First-principles data

HfNi6Ge6 (P6/mmm, No. 191) (biaxial ε∥ = +1.5%, (0001) plane) was studied in r2SCAN, where its mean density of states in a window of roughly ±0.4 eV centred on EF equals 0.549 states/eV per atom, its strain energy equals 5.369 meV atom⁻¹ and its half-trace of the in-plane stress tensor (compression negative) equals 4.275 GPa.